When V3C2 (space group Cmcm, No. 63) is calculated with PET-OMat-S (machine-learned potential), the Hill-averaged shear modulus GH is 143.4 GPa, the modulus of elasticity (Hill average) is 365.6 GPa, the maximum zone-centre vibrational frequency of the computational cell is 765.1 cm^-1, the isotropic Poisson ratio (VRH) is 0.275, the polycrystalline longitudinal sound velocity is 8.780 km/s and the transverse wave speed cT in a polycrystalline solid is 4.894 km/s.
We ran r²SCAN+rVV10 on an arsenic dopant on a sulfur site (next to 4 Zn) in HgZn2S2Se (space group R3m, No. 160) (1-in-8 replacement) (remark: doubtful: the moment doesn't fit the electron count, so bands are partly filled on this k-mesh) and found that its net spin magnetic moment per cell is 0.553 μ_B and its maximum local spin moment is 0.072 μ_B.